Calculated properties

The (103) surface plane of CaCu$_{2}$P$_{2}$ (calcium copper phosphide) [I4/mmm] (top layer Cu, then P) was studied in r2SCAN, where its outer atoms move out from slab middle (Cu) equals -0.42 Å. Within HSE06, the Zn self-interstitial ($\mathrm{Zn_{i}}$) in rutile-type ZnF$_{2}$ (remark: further charges may be stable) is found to have a transition level above valence band (+2/0) of 5.15 eV and a transition level below conduction band (+2/0) of 1.01 eV. The (22-3) surface of Ca2W3O8 [Cm] (ending in WO2 (out of Ca2W3O8) over Ca2W2O6 (out of Ca2W3O8) and Ca2W3O8, from the bulk band edges) was studied in r²SCAN+U, where its ionization energy equals 4.50 eV. The (10-11) surface of Ba3V2Se8 [R-3m] (ending in half a plane of Ba over BaSe, from the bulk band edges) was studied in HSE06, where its electron affinity equals 3.01 eV. Antisite Zn on the Ga sublattice (ZnGa) in ZnGa$_{2}$S$_{4}$ (zinc gallium sulfide) [P$\bar{4}$2m] was studied in r²SCAN with HSE06 band edges (remark: further charges may be stable), where its zero phonon line (electron capture at charge 0) equals 2.45 eV, its relaxation energy (electron capture at charge 0) equals 0.43 eV, its mean phonon energy (electron capture at charge 0) equals 26 meV, its lower bound on the Huang Rhys factor (electron capture at charge 0) equals 17.0, its classical barrier to nonradiative capture (electron capture at charge 0) equals 2.35 eV and its emission peak if radiative (electron capture at charge 0) equals 2.02 eV. A complex of a H interstitial and a H interstitial ($\mathrm{H_{i}}$–$\mathrm{H_{i}}$) in c-Si was studied in r2SCAN, where its binding energy (positive if they attract) (H_i(-1) + H_i(+1) → H_i–H_i(0)) equals 1.89 eV. Al on Hf's site next to Sc on Hf's site in HfZrO4 [Pc] (an ordered alloy) was studied in r2SCAN (remark: the host may rearrange around Al_Hf–Sc_Hf(0)), where its transition level above valence band (0/-2) equals 0.73 eV. Within r²SCAN with HSE06 band edges, an O vacancy (VO) in Ca$_{3}$WO$_{6}$ (calcium tungsten oxide) [R$\bar{3}$] (Wyck. 18f, x/a = 0.03, y/b = 0.19, z/c = 0.4) (remark: further charges may be stable) is found to have a unpaired electrons (charge +2) of 0.00, a unpaired electrons (charge +1) of 1 and a unpaired electrons (charge 0) of 0.00.